Computed values

ScAu₂Al (Fm3̄m) was studied in r2SCAN, where its K_0 equals 129 GPa.
Within r²SCAN+rVV10, SrYCuTe2Se (Cmcm) is found to have a K_0 of 50 GPa.
Within r2SCAN, TiSi₂O₆ (C2/c) is found to have a K_0 of 114 GPa.
CaPtSn₂ (Cmcm) was studied in r2SCAN, where its K_0 equals 72 GPa.
Within r2SCAN, BaMg₂Ag₄ (I4/mmm) is found to have a K_0 of 52 GPa.
ZnGaON (Pmc2₁) was studied in r2SCAN, where its K_0 equals 160 GPa.
YMgSb2 (P4/nmm) was studied in r²SCAN+rVV10, where its K_0 equals 59 GPa.
Mg₅Au₄Bi (P4/mmm) was studied in r2SCAN, where its K_0 equals 74 GPa.